Calculated properties

compound & space group & case & method & remark & substitutional energy [eV] \\
\hline
Pt3B & P6322 & Se substituting for B, 1 in 6 & LDA & doubtful & 2.1 \\
3R-molybdenum disulphide & R3m & Mo-site Bi (Bi$_\text{Mo}$), 1 in every 12 substituted & LDA & doubtful: it includes the strain energy of another functional's geometry & 6.4 \\
Fe$_{4}$GaAl$_{3}$ & Pmmm & Fe-site Ni (Ni$_\text{Fe}$) (next to 6 Al and 2 Ga), 1 in every 16 substituted & GGA-PBEsol & - & -0.8 \\
Hg3STe2 & C2 & Sb substituting for Te, 1 in 8 & vdW-DF2 & doubtful: it includes the strain energy of another functional's geometry & 0.8 \\
fluorite calcium fluoride & - & Ca-site Ta (Ta$_\text{Ca}$), 1 in every 8 substituted & GGA-PBEsol & - & 8.9 \\
InGaAlAs$_{3}$ & C2 & As-site Bi (Bi$_\text{As}$) (next to 1 Al, 1 Ga and 2 In), 1 in every 18 substituted & HSE & - & 1.3 \\
In$_{4}$AlAsSb$_{4}$ & P1 & In-site Pb (Pb$_\text{In}$) (site 4 of 4), 1 in every 12 substituted & optB88-vdW & doubtful: it includes the strain energy of another functional's geometry & 0.7 \\
ScTi$_{5}$N$_{6}$ & C2/m & N-site S (S$_\text{N}$) (site 2 of 2), 1 in every 24 substituted & GGA-PBEsol & - & 2.7 \\
KGaSb$_{4}$ & Pnma & Ga-site Si (Si$_\text{Ga}$), 1 in every 8 substituted & LDA & doubtful: it includes the strain energy of another functional's geometry & 0.6 \\
Ti$_{5}$CuSb$_{3}$ & P6$_{3}$/mcm & Sb-site As (As$_\text{Sb}$), 1 in every 12 substituted & r2SCAN+SOC & doubtful: it includes the strain energy of another functional's geometry & -0.7 \\
Sr3Pd4Sn7 & P-1 & Ag substituting for Pd (5-fold site), 1 in 8 & r²SCAN & - & 1.1 \\
YScN$_{2}$ & Pmm2 & N-site C (C$_\text{N}$) (site 6 of 8), 1 in every 16 substituted & r²SCAN & - & 4.1 \\
BeCu2SiTe4 & I-42m & Sb substituting for Te, 1 in 16 & N12 & doubtful: it includes the strain energy of another functional's geometry & 0.7 \\
Zn$_{7}$S$_{4}$Se$_{3}$ & R3 & Se-site I (I$_\text{Se}$), 1 in every 6 substituted & AM05 & doubtful: it includes the strain energy of another functional's geometry & 2.3 \\
Pd$_{4}$Ag$_{5}$Sn$_{3}$ & P3m1 & Sn-site As (As$_\text{Sn}$) (next to 6 Ag and 6 Sn), 1 in every 12 substituted & r²SCAN & doubtful & -0.1 \\
YFe$_{2}$Ga$_{2}$C & P4/mmm & Y-site La (La$_\text{Y}$), 1 in every 4 substituted & r²SCAN & - & 0.5 \\
NiV2S4 & P-1 & Cd substituting for V, 1 in 10 & r2SCAN-L & doubtful: it includes the strain energy of another functional's geometry & 3.0 \\
In$_{7}$GaP$_{6}$As$_{2}$ & P3m1 & In-site Pb (Pb$_\text{In}$) (site 7 of 7), 1 in every 21 substituted & HSE & doubtful & 1.8 \\
FeGa3 & P42/mnm & Ta substituting for Ga (2-fold site), 1 in 24 & GGA-PBEsol & - & 1.5 \\
MgScZr$_{2}$C & P4/mmm & C-site N (N$_\text{C}$), 1 in every 6 substituted & GGA-PBEsol & - & -2.4 \\
CrIr$_{3}$ & Pm$\bar{3}$m & Ir-site vanadium, 1 in every 24 substituted & r²SCAN & - & -0.3 \\
chalcopyrite magnesium germanium phosphide & - & Ge-site Ni (Ni$_\text{Ge}$), 1 in every 8 substituted & r²SCAN & - & 1.7 \\
Rb2PtTe2 & C2/m & Bi substituting for Pt, 1 in 7 & r2SCAN+rVV10 & doubtful: it includes the strain energy of another functional's geometry & 1.1 \\
TiTaCr4 & F-43m & Hf substituting for Ti, 1 in 4 & SevenNet-l3i5 (machine-learned potential) & - & 0.1 \\
Pt$_{5}$S$_{8}$Se$_{2}$ & P$\bar{3}$m1 & Se-site Br (Br$_\text{Se}$), 1 in every 6 substituted & rVV10 & - & 0.3 \\
CaLa$_{4}$Te$_{5}$ & I4/m & Te-site P (P$_\text{Te}$) (next to 1 Ca and 5 La), 1 in every 15 substituted & GGA-PBEsol & - & -0.2 \\
La$_{2}$Y$_{2}$Ge$_{2}$O & I4/mmm & O-site B (B$_\text{O}$), 1 in every 5 substituted & GGA-PBEsol & - & 6.5 \\
HgInCl & I4/mmm & Pb substituting for In, 1 in 10 & OFR2 & doubtful: it includes the strain energy of another functional's geometry & 0.4 \\
ThSi2-type YSi2 & I41/amd & Zr substituting for Y, 1 in 10 & r²SCAN & - & 1.0 \\
stannite Cu2HgSnSe4 & I-42m & Mg substituting for Cu, 1 in 8 & r²SCAN & - & -1.5 \\
Sr3V2O8 & R-3m & Nb substituting for V, 1 in 4 & r²SCAN & doubtful & 0.1 \\
tau-manganese aluminum & - & Mn-site Mg (Mg$_\text{Mn}$), 1 in every 16 substituted & r2SCAN+rVV10 & - & 1.3 \\